[LAK on r²SCAN geometries] In2O3 in the amorphous phase, O atom (bonded to 3 In at 1.99 to 2.13 Å), quenched sample no. 5, free of defects (remark: such values missed their lab check; a learned potential made the glass): NQCC C_Q for ¹⁷O = 3.39 MHz
[PBEsol on r²SCAN geometries] ZrSi2 in Cmcm, Nb migration by the vacancy mechanism, on Zr's site, paired with a vacancy of Zr, axes c < a < b (remark: the same calculation in r2SCAN missed its lab check): activation energy for diffusion with a frozen-in vacancy concentration = 5.40 eV
[ωB97M-V/C-PCM//B3LYP-D4] reaction of HF with Si(OH)2(CF3)(OSiH3) in water to give SiH3(OH) and SiF(OH)2(CF3), 1 molar in pure water, molecules treated as undissociated, explicit solvent omitted (remark: checked against only a few measurements): reaction free energy at 25 °C = -17.0 kJ mol⁻¹
[PBEsol on HSE06 geometries] α-Ge, Ag_Ge defect, at the measured lattice, charge -2, spin 1/2, about Cs symmetry, nucleus: Ge with 3 Ge at 2.43 to 2.45 Å and 1 Ag at 2.48 Å, with the most spin (remark: probably depends on the cell's size; sensitive to the k-mesh; the isotropic part lacks core polarization): ⁷³Ge Fermi contact hyperfine interaction = -60.9 MHz, uniaxial part (A∥ − A_iso)/2 of the Ge-73 hyperfine tensor = -8.24 MHz
[r²SCAN+rVV10] clean GaN(0001)-2×2 with Ga adatoms, band of the symmetric stretch of H bonded to two Ga (mixed with the antisymmetric stretch of H bonded to two Ga; one mode per cell) at the reacting site after the step H2(g) → H* + H* (at an adatom and the nearest rest atom (bare Ga and bare Ga)), 1.0 nm² cell (remark: not checked against measurements; the product may have lower forms): surface-normal component of the infrared intensity per cell = 0.8 km/mol
[HSE06-D3(BJ)//r²SCAN+rVV10] bare Cu2O(111), reaction TiCl4 → TiCl3* + Cl* (dissociative adsorption), 1.24 nm² cell (remark: r2SCAN+rVV10 missed its lab check on barriers; its electronic state is in doubt; other bonds change too): activation energy from the adsorbed state = 0.48 eV, TS energy relative to isolated reactants = -3.01 eV, ΔE‡_rev = 0.04 eV
[r²SCAN on HSE06 geometries] wurtzite AlN in P63mc, Na on Al's site, charge -1, spin 1/2, about Cs symmetry, nucleus: Al with 4 N at 1.81 to 1.91 Å, 5.12 Å from the atom with the most spin, mean of 2 alike: quadrupole coupling constant CQ(²⁷Al) = -6.97 MHz, Voronoi atomic spin population ρ = 0.001 electrons
[PBEsol on HSE06 geometries] zircon-type HfSiO4, La_Hf–P_Si complex, charge -1, spin 1/2, about C1 symmetry, nucleus: Si with 4 O at 1.62 to 1.63 Å, 3.29 Å from the atom with the most spin (remark: this charge is never the stable one; the isotropic part lacks core polarization): isotropic ²⁹Si hyperfine parameter A_iso = 1.21 MHz, anisotropic ²⁹Si hyperfine constant b (A∥ = a + 2b) = -0.78 MHz
[LAK on r²SCAN geometries] amorphous In-Zn mixed oxide with a molar In-to-Zn ratio of 1:2, Zn atom (bonded to 4 O at 1.94 to 2.02 Å), quenched sample no. 4, free of defects (remark: such values missed their lab check; a learned potential made the glass): QCC C_Q for Zn-67 = 15.0 MHz
[HSE06 on r²SCAN geometries] a-InGaZnO4 (low density, 4.75 g/cc), Ga atom (bonded to 4 O; 3.60 Å from the defect) at an O vacancy holding two H (charge 0; as two H on metals; the missing O was bonded to 2 In, 1 Ga and 1 Zn; nearest metals In at 2.0 Å, Ga at 2.3 Å, Zn at 2.6 Å, In at 2.6 Å and Zn at 3.5 Å) (remark: such values missed their lab check; a learned potential made the glass; includes a lasting rearrangement of the glass): gallium-71 quadrupolar coupling C_Q = -18.6 MHz
[HSE06 on r²SCAN geometries] amorphous In-Ga-Zn oxide (In:Ga:Zn = 3:1:2), O atom (neighbours In at 2.06 Å (which has 6 O), Zn at 2.12 Å (5 O), Zn at 2.17 Å (5 O), In at 2.19 Å (4 O); H at 2.17 Å; 2.17 Å from the defect) at an O vacancy with one H 2.3 Å away (charge -1; as H on metal; the missing O was bonded to 3 In and 1 Ga; the metals nearest to the vacant site are Ga at 1.8 Å, In at 2.1 Å, In at 2.3 Å, In at 2.7 Å and Zn at 3.0 Å) (remark: such values missed their lab check; a learned potential made the glass; the structure isn't a minimum in HSE06; it may ionize in a larger cell; metals trap two of the electrons, and in HSE06 such forms are almost never as stable as charge +1; the sign means little, as η is near 1): NQCC C_Q for ¹⁷O = -3.18 MHz, electric-field-gradient (EFG) asymmetry η = 0.90
[DFT-r2SCAN] ordinary In–O bond near the interface between the Al2O3 film and the cation-terminated In0.5Ga0.5As(001) surface, 0.5 Å into the amorphous Al2O3 from interface 1, the upper cation-terminated (001) face of In0.5Ga0.5As against Al2O3, total charge 0, reaction: among the atoms of In-O + H2, a step that breaks As-In, As-In, Ga-O, In-O and H-H and forms In-O, In-O, Ga-H and O-H (remark: one path at one site in one model; not checked against measurements): initial-state energy relative to the isolated neutral site and gas-phase H2 = 0.51 eV